monoclinic Ti2ZrMoS8 (P2/m) / r2SCAN+rVV10 / density of states within about 0.4 eV of the Fermi energy 0.281 states/eV per atom / spin polarization near the Fermi level 36.34 % / largest atomic spin magnetic moment 1.372 μ_B
orthorhombic Ta4CoCu3Al4 (Amm2), under 20 GPa pressure / r2SCAN / density of states within about 0.4 eV of the Fermi energy 0.635 states/eV per atom
monoclinic Ti2NbVO8 (P2/m), +1.5% equibiaxial strain in (001) / PBEsol / density of states within about 0.4 eV of the Fermi energy 0.359 states/eV per atom / spin polarization near the Fermi level 72.21 % / largest atomic spin magnetic moment 1.544 μ_B / E_strain 3.978 meV atom⁻¹ / mean in-plane stress σ_∥ (positive = tensile) 4.266 GPa
trigonal Mn3NbZn8 (P3m1) / PBEsol / density of states within about 0.4 eV of the Fermi energy 0.543 states/eV per atom / spin polarization near the Fermi level -46.15 % / largest atomic spin magnetic moment 3.514 μ_B
hexagonal Ba5Ga5Sn (P-6m2) / LDA / density of states within about 0.4 eV of the Fermi energy 0.410 states/eV per atom
orthorhombic Cu4In3Bi (Pmm2) / optB86b-vdW / density of states within about 0.4 eV of the Fermi energy 0.379 states/eV per atom
monoclinic Y3Sc3AsTe5 (Cm) / v2-sregTM / density of states within about 0.4 eV of the Fermi energy 0.516 states/eV per atom
Co2PdFe9 (P4/mmm) / r2SCAN / density of states within about 0.4 eV of the Fermi energy 0.488 states/eV per atom / spin polarization near the Fermi level -48.00 % / largest atomic spin magnetic moment 2.911 μ_B
monoclinic Ge5Si4C3 (Pm), +1.8% [001]/[010] shear strain / rMS-RPBEl / density of states within about 0.4 eV of the Fermi energy 0.072 states/eV per atom
rhombohedral Au8In3Sn (R3m) / r2SCAN+SOC / density of states within about 0.4 eV of the Fermi energy 0.365 states/eV per atom
Ca2Sc3Se6 (C2/m) / v2-sregTM / density of states within about 0.4 eV of the Fermi energy 0.362 states/eV per atom
monoclinic TaNi7 (C2/m), ISPIN = 1 / vdW-DF2 / density of states within about 0.4 eV of the Fermi energy 1.392 states/eV per atom